Computed values

r2SCAN+rVV10 predicts that Bi2CrTi4(110) surface (No. 140) has a WF of 4.99 eV. r2SCAN+DMFT at 600 K with a fixed double counting, paramagnetic, with an assumed rate for phonons gives Fe3ZnC (R-3m) a dc resistivity ρ at T = 600 K (DMFT) of 137 micro-ohm cm and a paramagnetic DMFT Seebeck coefficient at 600 K of -1 μV K⁻¹. r2SCAN+rVV10 predicts that La4P3Se (No. 65) has a volumetric mass density of 5.44 g/cm3, a signed distance to the hull of all other phases (positive above) of 0 meV per atom, an E_coh of 5.77 eV per atom and a density of states at the Fermi level of 0.25 per eV per atom. Boltzmann equation in r2SCAN+rVV10 predicts that ordered MgSe0.5S0.5 (No. 166) (temperature: 300) has a Tr(κL)/3 at 300 K from DFT (r2SCAN) and the Boltzmann transport equation of 6.08 W/mK, a κ_lat along the lowest-conductivity axis (T = 300 K, BTE, r²SCAN) of 6.06 W/mK, a lattice thermal conductivity anisotropy ratio κ_max/κ_min at 300 K (BTE, r2SCAN) of 1.00, a mean relative phonon linewidth at 300 K (BTE, r2SCAN) of 2.00 % and a wave-like tunneling fraction of the lattice thermal conductivity at 300 K from the Boltzmann transport equation with r2SCAN of 3.00 %.